initially bare α-quartz SiO2(0001), closed by siloxane bridges, then modified (added HF: 4.9 per nm²), recoil ejection of Si(OH)2 from the surface, kick along the outward normal to the group Si(OH)2 as a whole, which has 2 Si-O bonds to the surface and whose Si lies 1.32 Å below the highest atom, 1.44 nm² cell at 0 K / r²SCAN molecular dynamics (remark: not checked against measurements) / estimated final outward KE of escaped SiO(OH)2 following a recoil of 19.47 eV: 0.67 eV / estimated final outward KE of escaped SiO(OH)2 following a recoil of 20.54 eV: 1.05 eV